First-principles data

PBEsol predicts that Ti solute at the hcp Ru (21-31) twin boundary (number of solute atoms per unit GB area = 1.07 nm⁻²) (remark: the same calculation in r2SCAN missed its lab check) has a strongest-binding-site segregation energy, relative to the most stable site in bulk Ru (negative if bound) of -0.53 eV.